Simulation summary

1. Na3AgCu2O6 (space group C2/m): r2SCAN+rVV10 net magnetic moment μ 0.00 μB per atom
2. Pa2Ti (space group R-3m): DFT (PBE) net magnetic moment μ 0.00 μB per atom
3. CoPtF$_{6}$ (space group R-3): r2SCAN+U net magnetic moment μ 0.38 μB per atom
4. VMnGe$_{2}$ (space group P2$_{1}$): r2SCAN meta-GGA net magnetic moment μ 0.00 μB per atom
5. Ba$_{2}$NiF$_{6}$ (space group P-3m1): DFT (PBE) net magnetic moment μ 0.00 μB per atom
6. SbTeO$_{5}$F (space group Imma): r2SCAN meta-GGA net magnetic moment μ 0.00 μB per atom
7. MgFeMo2O8 (space group P2): r2SCAN+U net magnetic moment μ 0.00 μB per atom
8. Ba$_{3}$ZnS$_{4}$ (space group P2$_{1}$/m): r2SCAN meta-GGA net magnetic moment μ 0.00 μB per atom
9. Sr$_{2}$MnNbO$_{6}$ (space group I4/m): r2SCAN+U net magnetic moment μ 0.00 μB per atom
10. ScAu$_{2}$Al (space group Fm-3m): DFT (PBE) net magnetic moment μ 0.00 μB per atom
11. Cs$_{3}$SrTlPb$_{3}$ (space group P2$_{1}$/m): r2SCAN meta-GGA net magnetic moment μ 0.00 μB per atom
12. Na$_{4}$CuCoS$_{4}$ (space group I222): r2SCAN meta-GGA net magnetic moment μ 0.00 μB per atom
13. CaCo$_{4}$As$_{3}$ (space group P4/mmm): r2SCAN meta-GGA net magnetic moment μ 0.00 μB per atom
14. PbTi$_{3}$O$_{7}$ (space group P2$_{1}$/m): r2SCAN meta-GGA net magnetic moment μ 0.00 μB per atom
15. Sr3Sc2O5Cl2 (space group Cmmm): HSE06 hybrid DFT net magnetic moment μ 0.00 μB per atom
16. Na$_{2}$AsF$_{5}$ (space group P-1): r2SCAN meta-GGA net magnetic moment μ 0.00 μB per atom